DFT results

formula & space group & system & theory & result \\
\hline
SnSiO4 & P21 & +2.4% uniaxial strain along [100] & DFT (r2SCAN) & conduction-band effective mass 0.54 mₑ \\
GaB$_{3}$P$_{4}$ & P$\bar{4}$3m & - & GFN1-xTB (tight binding) & compression modulus 124 GPa \\